Simulation summary

Q: What does r²SCAN+rVV10 give for the ligand transfer F* + SiBr4 → Br* + SiFBr3, which hands Br to a top Hf atom (originally bonded to 6 F) on glassy HfF4 (1.39 nm² cell) (remark: one site of one small amorphous model)?
A: The Br-Hf distance at the transition state (a bond that the reaction forms) is 2.63 Å, the Si-F distance at the transition state (a bond that the reaction forms) is 1.81 Å, the Si-Br distance at the transition state (a bond that the reaction breaks) is 2.64 Å, the F-Hf distance at the transition state (a bond that the reaction breaks) is 2.11 Å and the lower bound on the transition state's imaginary frequency is 57 cm-1.